Computed values

PBE predicts that the (10-10) face of NiZnSn2 (P-3m1, No. 164) (thickness t = 3.7 Å) has a specific surface energy of 0.69 J/m^2.
SevenNet-0 (machine-learned potential) predicts that the (0001) face of Ti3Pb (P6_3/mmc, No. 194) (thickness t = 9.5 Å) has a specific surface energy of 1.14 J/m^2.
MACE-MPA-0 (machine-learned potential) gives the (001) face of iron diantimonide (Pnnm, No. 58) (thickness t = 4.7 Å) a specific surface energy of 0.88 J/m^2.
PBE predicts that the (110) face of HfTiSi4 (F222, No. 22) (thickness t = 6.4 Å) has a specific surface energy of 2.06 J/m^2.
PBE gives the (001) face of Mn2Fe3 (Immm, No. 71) (thickness t = 6.3 Å) (remark: doubtful) a specific surface energy of 2.95 J/m^2.
r2SCAN gives the (001) face of TiSiGe (P2/c, No. 13) (thickness t = 6.0 Å) a specific surface energy of 1.69 J/m^2.
BLYP gives the (010) face of TiGeO4 (Cmmm, No. 65) (thickness t = 13.0 Å) (remark: doubtful: it includes the strain energy of another functional's geometry) a specific surface energy of 0.62 J/m^2.
PBEsol predicts that the (110) face of B1 scandium(III) nitride (thickness t = 11.1 Å) has a specific surface energy of 2.98 J/m^2.